formula, space group, case, theory, remark, result
"TS2 of the aqueous Si(OH)3-OSi(OH)3 + F⁻ reaction (Si–O cleavage, cluster model of SiO2)", -, "no further explicit waters, etchant at 1 mol/L, associative path; at this point: Si-O breaks", B3LYP-D4/C-PCM, -, Si-O distance (bond to the leaving group) 2.435 Å; magnitude of the imaginary frequency 112 cm-1
monoclinic HfO2, P21/c, "Li on Hf's site, net spin 1 μB at charge 0 and 0 μB at charge -1", HISS, "such barriers missed their lab check, and real ones can be far lower", classical capture barrier from the configuration-coordinate curves (electron capture at charge 0) 1.41 eV; Marcus capture barrier (electron capture at charge 0) 1.21 eV
amorphous SiO2 with 4.1 OH/nm², -, "bis(ethylcyclopentadienyl)ruthenium adsorbed on a full inhibitor layer of acetic acid (bound by AcOH + OH* → C2H3O2* + H2O; 3.4 per nm²), less one molecule per cell,, 1.45 nm² cell", optB88-vdW//r²SCAN+rVV10, not checked against measurements; one patch of a glass that a learned potential made; the slab has a lower form, molecular adsorption energy (negative if bound) -1.03 eV
amorphous In-Ga-Zn oxide (In:Ga:Zn = 4:1:1), -, "O atom (bonded to 1 Ga and 3 Zn; 2.57 Å from the defect) at interstitial H (charge -1; as H on metal; nearest metals Zn at 1.7 Å, Ga at 1.7 Å, Zn at 2.3 Å, Zn at 2.7 Å and Ga at 3.1 Å)", HSE06 on r²SCAN geometries, such values missed their lab check; a learned potential made the glass; usually not the lowest form at this charge, quadrupole coupling C_Q of ¹⁷O -1.66 MHz
the gas-phase abstraction Al(CH3)3 + OH → Al(CH2)(CH3)2 + H2O, -, -, ωB97X-D3(BJ), -, C-H distance (reacting bond in the first reactant) 1.10 Å; C-H Mayer bond order (reacting bond in the first reactant) 0.94; Hirshfeld charge on the Al in the first reactant 0.59 e; Hirshfeld charge on the C at the reaction site in the first reactant -0.32 e
self-trapped holes (a peroxide at charge +2) in amorphous In-Ga-Zn oxide (In:Ga:Zn = 1:4:1), -, "on atoms within a few Å of an O site at the top of the valence band, originally bonded to Ga at 1.82 Å, Zn at 2.00 Å, In at 2.12 Å", DFT (r2SCAN), "a learned potential made the glass; not checked against measurements, and a related check on crystals missed; a single hole may be bound too weakly; one site in one model; the holes would rather be in the valence band", effective correlation energy U 0.40 eV
rocksalt MgO with 4 Mg replaced by Be in a supercell of 16 formula units, -, "one quasi-random cell, (001) film clamped to the lattice of TiN, space group P1", r²SCAN+rVV10, not checked against measurements, effective coordination number of Mg 5.7; largest displacement of Mg from its ideal site 0.26 Å; largest displacement of O from its ideal site 0.31 Å
lithium–vanadium neutral-atom pair in isolation, -, "lowest electronic state found, spin-unrestricted", scalar-relativistic ωB97M-V, unlike r2SCAN's, net number of unpaired spins (1.4 Å apart) 4; net number of unpaired spins (1.5 Å apart) 4; net number of unpaired spins (1.6 Å apart) 4
"H-covered Ge(001)-2×1, with its top layer of Si", -, "reaction H* + H* → H2(g) (recombinative desorption; both atoms leave one Si atom) with both atoms from the first of two neighbouring top atoms that aren't dimerised (SiH-H and SiH-H), 2.56 nm² cell", rev-vdW-DF2//r²SCAN+rVV10, not checked against measurements, "reaction energy (to the separated products) 1.47 eV; reaction energy (to the adsorbed products, before desorption) 1.42 eV; desorption energy of the gaseous product 0.05 eV"
gas-phase reaction Co(dmap)2 + H2O → Co(OH)(dmap) + Hdmap, -, dmap: 1-dimethylamino-2-propoxo, transition-state theory on PBE0-D3(BJ), not checked against measurements; the saddle lies below the separated products; the products need a change of spin; the barrier from the reactants' complex may be much higher, log10 of the rate per molecule in s⁻¹ under 100 Pa of the co-reactant (200 °C) 0.7; log10 of the rate per molecule in s⁻¹ under 100 Pa of the co-reactant (300 °C) 0.9; log10 of the rate per molecule in s⁻¹ under 100 Pa of the co-reactant (400 °C) 1.2
gaseous SnOF, -, name: fluorooxotin, r²SCAN-D4//ωB97X-D3(BJ), not checked against measurements; a ground state's spin is unsure, adiabatic ionization energy 10.08 eV
gas-phase DI channel e⁻ + MgH2 → 2e⁻ + MgH⁺ + H, -, -, ωB97M-V//ωB97X-D3(BJ), not checked against measurements, thermochemical threshold energy at 0 K 9.92 eV
copper dialuminide, I4/mcm, "sulfur diffusing interstitially, in the fastest direction, along [001], under 1 bar of S2, as if the solution stayed dilute and no compound formed", PBEsol + harmonic transition-state theory on rescaled r²SCAN geometries and vibrations, not checked against measurements, log10 of the permeability in atoms/(m s) (400 °C) 12.2; log10 of the permeability in atoms/(m s) (800 °C) 14.3
4H-silicon carbide, P63mc, "carbon monovacancy (VC), 4H polytype, charge -1, spin 1/2, on the quasi-cubic site of C, about Cs symmetry, nucleus: Si with 3 C at 1.88 to 1.93 Å, with the most spin, mean of 2 alike", r²SCAN on HSE06 geometries, -, net spin on the atom (in its Voronoi cell) 0.230 electrons
bare amorphous InGaZnO4, -, "reaction H2O → OH* + H* (dissociative adsorption), 1.16 nm² cell", r²SCAN+rVV10, one patch of a glass that a learned potential made; charges from the smooth valence density, total Bader charge of the atoms that came from the gas (at the transition state) 0.00 e; total Bader charge of the atoms that came from the gas (with the products adsorbed) 0.00 e
zincblende indium phosphide, -, "boron-for-indium substitution (BIn), charge 0, Td symmetry, local vibrational mode: the 2nd highest of 2, 3-fold degenerate, in a phonon gap", HSE06 at r²SCAN's lattice, "its lab check passed, but had no case like this", "harmonic wavenumber (64-site cell, one k-point) 232 cm-1"
wurtzite ZnO co-doped with Li (16.7% of cation sites) and Al (16.7% of cation sites), -, "stress-free, one quasi-random Zn32Li8Al8O48 cell", r²SCAN+rVV10, -, mean Born effective charge of O (perpendicular to c) -1.95 e; mean Born effective charge of O (along c) -2.01 e
amorphous AlF3, -, "reaction Al* + 3 F* + SiI4(g) → Al vacancy + AlF2I(g) + SiFI3(g) at a top Al atom (originally bonded to 5 F), 1.39 nm² cell", ωB97M-V//r²SCAN+rVV10, r2SCAN+rVV10 missed its lab check on which materials etch; one site of one small amorphous model, overall reaction energy per atom removed 3.95 eV
free pair of neutral gold atoms, -, "lowest electronic state found, relative to the separate atoms", scalar-relativistic Hartree-Fock, not checked against measurements, interaction energy (1 Å apart) 363.4 eV; interaction energy (1.1 Å apart) 233.8 eV; interaction energy (1.2 Å apart) 152.2 eV; interaction energy (1.3 Å apart) 101.1 eV; interaction energy (1.4 Å apart) 66.69 eV; interaction energy (1.5 Å apart) 43.83 eV
an isolated pair of neutral Ar and Zr atoms, -, "lowest electronic state found, relative to the separate atoms", scalar-relativistic MP2, not checked against measurements, interaction energy (0.35 Å apart) 3601.7 eV; interaction energy (0.4 Å apart) 2550.6 eV; interaction energy (0.45 Å apart) 1811.4 eV; interaction energy (0.5 Å apart) 1325.1 eV; interaction energy (0.6 Å apart) 771.7 eV; interaction energy (0.7 Å apart) 483.4 eV
wurtzite ZnO, P63mc, "interstitial P, with the pure elements as reservoirs", r²SCAN with HSE06 band edges, a lower state may be missing; an unsure finite-size correction; the guest may have taken a host atom's site; not checked against measurements, formation energy with Fermi level in mid gap -0.41 eV; most stable charge with Fermi level in mid gap 5 e
an isolated pair of neutral O and Te atoms, -, lowest electronic state found, scalar-relativistic r²SCAN, -, highest occupied orbital energy (0.2 Å apart) -7.68 eV; highest occupied orbital energy (0.25 Å apart) -7.44 eV; highest occupied orbital energy (0.3 Å apart) -6.86 eV; highest occupied orbital energy (0.35 Å apart) -5.41 eV; highest occupied orbital energy (0.4 Å apart) -3.32 eV; highest occupied orbital energy (0.45 Å apart) -4.05 eV
TiO2 rutile with mixed substitutional and interstitial Ga doping (3 Ti-site Ga and 1 Ga_i per 12 f.u.), -, "lowest arrangement found, stress-free, space group P1", DD-PBE0 on r²SCAN+rVV10 geometries, not checked against measurements; the rutile cell can't hold a distortion that may lower it, calculated band gap 3.6 eV
"indium zinc oxide (amorphous, 1 In per 3 Zn)", -, "O atom (bonded to 1 In and 4 Zn; 2.79 Å from the defect) at an O vacancy holding two H (charge 0; as two H on metals; the missing O was bonded to 1 In and 3 Zn; nearest metals Zn at 1.9 Å, Zn at 2.1 Å, Zn at 2.2 Å, In at 2.3 Å and Zn at 3.0 Å)", DFT (r2SCAN), "such values missed their lab check; a learned potential made the glass; the sign means little, as η is near 1", quadrupole coupling C_Q of ¹⁷O 1.76 MHz; field-gradient asymmetry η 0.95
reaction Ge(NH2)(g) + e⁻ → Ge⁺(g) + NH2(g) + 2e⁻, -, -, CCSD(T)//ωB97X-D3(BJ), not checked against measurements, thermochemical threshold energy at 0 K 11.41 eV
amorphous In-Zn oxide (In:Zn = 1:1), -, "O atom (bonded to 1 In and 3 Zn; 3.09 Å from the defect) at an O vacancy holding one H (charge +1; as H on metal; the missing O was bonded to 4 In; nearest metals In at 2.1 Å, In at 2.2 Å, In at 2.2 Å, In at 2.4 Å and Zn at 3.5 Å)", LAK on r²SCAN geometries, such values missed their lab check; a learned potential made the glass, quadrupole coupling C_Q of ¹⁷O -1.04 MHz
"Ru(0001), with a quarter layer of O in hcp hollows (2×2)", -, "reaction aniline → C6H6N* + H* (by C-H scission, on the surface's metal atoms), 1.01 nm² cell, gas at 10 Pa", transition-state theory on optB88-vdW//r²SCAN+rVV10, r2SCAN+rVV10 missed its lab check on sticking probabilities, Arrhenius activation energy of the reaction from the adsorbed state (250 °C) 1.07 eV; log10 of the rate constant of the reaction from the adsorbed state in s⁻¹ (250 °C) 2.3; log10 of the reverse rate constant in s⁻¹ (250 °C) 7.7; log10 of the reaction probability per collision (250 °C) -0.9
wurtzite aluminum nitride, P63mc, "germanium-for-nitrogen substitution (GeN), charge +2, spin 3/2, about C3v symmetry, nucleus: Al with 4 N at 1.85 to 1.94 Å and 1 Al at 2.61 Å, 4.63 Å from the atom with the most spin, mean of 3 alike", hybrid DFT (HSE06), -, net spin on the atom (in its Voronoi cell) 0.009 electrons; net s spin on the atom (in its PAW sphere) 0.001 electrons; net p spin on the atom (in its PAW sphere) 0.004 electrons; net d spin on the atom (in its PAW sphere) 0.002 electrons
gallium arsenide, F-43m, "periodically ordered alloy containing 1 P_As per 4 As lattice sites, neutral Ga4As3P cell of symmetry P-43m, in shear on (111) along [11-2], other stresses relaxed", DFT (r2SCAN), -, true shear stress (at 42% shear strain) 6.70 GPa; true shear stress (at 45.5% shear strain) 6.58 GPa; true shear stress (at 49% shear strain) 6.35 GPa
"oxygen vacancy in amorphous mixed Ga–Zn oxide, metal ratio Ga:Zn = 1:2", -, mean over samples, HSE06 + transition-state theory with r²SCAN prefactors, a learned potential made the glass; not checked against measurements, "activation energy of the defect's diffusivity (charge +2, 100 to 400 °C) 1.53 eV"
gas-phase reaction InCl2(NSi2H6) → InCl2 + NSi2H6, -, NSi2H6: disilylamido, a collision-limit estimate on ωB97M-V//PBE0-D3(BJ), not checked against measurements, log10 of an upper bound on the high-pressure rate constant in s⁻¹ (200 °C) -15.2; log10 of an upper bound on the high-pressure rate constant in s⁻¹ (300 °C) -9.1; log10 of an upper bound on the high-pressure rate constant in s⁻¹ (400 °C) -4.9
anatase TiO2 with 2 N_O + 1 O vacancy per 8 f.u., -, "lowest arrangement found, stress-free", DFT (LDA), the same calculation in r2SCAN+rVV10 missed its lab check; these methods wrongly put other TiO2 phases below rutile, energy relative to the rutile phase -87.3 meV per formula unit